Simulation summary

Task: estimate the LC-ωPBE-D3(BJ)/SMD//B3LYP-D4 with no outer waters result for the aqueous conversion of [Pb(C6H6O7)(H2O)5] (distorted pentagonal pyramidal, singlet, ligand bound by 1 carboxyl O, protonated at alcohol O and carboxyl O) to [Pb(C6H6O7)(H2O)3] (square pyramidal, singlet, ligand bound by 1 alcohol OH and 1 carboxyl O, protonated at carboxyl O and coordinated alcohol O) (balanced by liquid water; ligand, in any protonation state: citrate) (remark: not checked against measurements).
Answer: standard Gibbs energy change (ΔG°, 25 °C) -17.4 kJ/mol

Q: What does PBEsol on HSE06 geometries give for a pair made of Mg substituting for Al and Zn substituting for Al (MgAl–ZnAl) in wurtzite aluminium nitride (charge 0, spin 1, about Cs symmetry, nucleus: Al with 4 N at 1.88 to 1.93 Å, 4.94 Å from the atom with the most spin)?
A: The quadrupole coupling constant C_Q(²⁷Al) is 4.89 MHz and the Voronoi spin population of the atom is 0.003 electrons.

Q: What does RPBE on r2SCAN geometries give for Rh substituting for Ti (RhTi) in AlTiN2 in I41/amd (ordered alloy) (remark: not checked against measurements)?
A: The solution energy of Rh relative to bulk Rh and bulk Ti is 4.84 eV.

Task: estimate the HISS result for C substituting for O (CO) in monoclinic zirconium oxide (O site type: 4 × Zr at mean 2.21 Å, spin polarization 1 μB at q = +1 and 0 μB at q = 0, metastable minimum used for q = +1) (remark: one charge is never the lowest (negative U); the host also self-traps holes; such values missed their lab check).
Answer: FWHM at 0 K of the luminescence from hole capture by a centre of charge 0 0.57 eV

Task: estimate the r2SCAN result for a free-standing wire, 0.61 nm across and running along [111], of hafnium(III) nitride in Fm-3m (20 atoms/cell, cell formula Hf10N10, competing magnetic solution, m_max = 0.2 μ_B, Σm_i = 1.58 μ_B) (remark: partly reconstructed from the ideal cut; magnetic here, unlike the bulk, perhaps spuriously).
Answer: energy per 20-atom cell above the magnetic state with local moments of up to 0.18 μB totaling 0.79 μB 0.076 eV

Task: estimate the RPBE on rescaled rev-vdW-DF2 geometries result for an interstitial O atom beneath the Ru(0001) surface (weakest-bound of 6 O_ads per cell (10.5 nm⁻²) taken to its lowest-energy site with depth between 2.15 and 4.3 Å, the rest remaining O_ads) (remark: the same calculation in rev-vdW-DF2 missed its lab check on pure metals).
Answer: E − E(O on surface) 3.35 eV

Task: estimate the r2SCAN+rVV10 result for an unsupported (111) nanosheet comprising 6 cationic layers of orthorhombic Pca21-ZrO2 (polar axis c, with 1 × (OH⁻ added on the positive face and H⁺ added on the negative face), doped with 1 Ti for Zr per 46 Å² cell, dopants in the middle layers) (remark: not checked against measurements; sensitive to the arrangement of H; the k-mesh can miss a band edge).
Answer: ionisation energy E_I on the P+ side 6.54 eV, ionization potential of the negatively polarized surface 6.09 eV, electron affinity (EA) on the face with positive polarisation charge 3.44 eV, P− surface electron affinity 2.99 eV and calculated bandgap (counting any surface states) 3.10 eV

Task: estimate the HSE06 on r2SCAN geometries result for an O atom (bonded to 3 In and 1 Ga at 1.83 to 2.64 Å) in amorphous In-Ga-Zn oxide (In:Ga:Zn = 3:2:1) (defect-free, quenched sample 3) (remark: such values missed their lab check; a learned potential made the glass).
Answer: ¹⁷O quadrupole coupling constant (C_Q) 3.06 MHz

Task: estimate the harmonic transition-state theory on RPBE//rev-vdW-DF2 result for the decomposition of adsorbed Ir(cyclo[C(CHCH3)CHCHCHCH])(1,5-cyclooctadiene) to adsorbed Ir(1,5-cyclooctadiene) and adsorbed cyclo[C(CHCH3)CHCHCHCH] on the (111) surface of iridium (cod: 1,5-cyclooctadiene) (remark: an adsorbate's ring lies on the surface, and has nearly left its metal).
Answer: 200 °C forward rate constant, log10(k/s⁻¹) 11.0, 300 °C forward rate constant, log10(k/s⁻¹) 11.4 and 400 °C forward rate constant, log10(k/s⁻¹) 11.8

Task: estimate the transition-state theory on HSE06-D3(BJ)//r2SCAN+rVV10 with a ωB97M-V cluster correction result for the etch step (*O)Si(OH)3 + H2O(g) → *OH + Si(OH)4(g) (H2O breaking the last Si-O back bond; once the site has reacted with 2 H2O) on amorphous SiO2 surface with 1.4 free OH/nm² (Si site with initial Si-O bond lengths of 1.62, 1.63, 1.63 and 1.64 Å, cleavage of the 1.64 Å bond, 1.45 nm² surface cell) (remark: r2SCAN+rVV10 missed its lab check on barriers; a higher saddle may lie on the way; one patch of a glass that a learned potential made; one site of one small amorphous model; the barrier may be largely the molecule's release from another site; the products lie above the transition state; the surface is metastable, as it has a lower form).
Answer: log₁₀ of the barrier-crossing rate (s⁻¹ per free site) from the gas phase at 250 °C and 1 Torr -6.1, log₁₀ of the barrier-crossing rate (s⁻¹ per free site) from the gas phase at 600 °C and 1 Torr -3.0, base-10 logarithm of the first-order rate constant in s⁻¹ for reaction of the adsorbed reactant at 25 °C -20.3, base-10 logarithm of the first-order rate constant in s⁻¹ for reaction of the adsorbed reactant at 250 °C -5.8 and base-10 logarithm of the first-order rate constant in s⁻¹ for reaction of the adsorbed reactant at 600 °C 1.9

Q: What does rev-vdW-DF2//r2SCAN+rVV10 give for the reaction SiH2Cl2(g) + NH2* → NH(SiH2Cl)* + HCl(g) (exchange with a surface group; the molecule's Si atom gives one of its own H atoms to the leaving group, and takes the surface's) at a surface Ga atom on otherwise hydrogen-covered GaN(0001) surface (θ(H) = 3/4, H adsorbed on a neighbouring Ga atom, in-plane cell area 1.05 nm²) (remark: not checked against measurements; the surface rearranged as it relaxed)?
A: The E_ads before reaction (negative = bound) is -0.55 eV.

Task: estimate the HSE06 result for Co substituting for Y (CoY) in cubic yttrium(III) oxide in Ia-3 (charge -2, spin 1, on the Y site with 6 O at a mean 2.28 Å, about C1 symmetry, nucleus: O with 3 Y at 2.16 to 2.23 Å, 2.86 Å from the atom with the most spin).
Answer: Fermi contact hyperfine coupling a_iso of ¹⁷O -3.67 MHz, uniaxial hyperfine constant b of the oxygen-17 nucleus (A∥ = a + 2b) -1.58 MHz, ¹⁷O quadrupolar coupling constant C_Q -0.77 MHz, quadrupole asymmetry parameter 0.70, Voronoi spin population of the atom 0.014 electrons and site-projected net spin of s character (PAW sphere) 0.001 electrons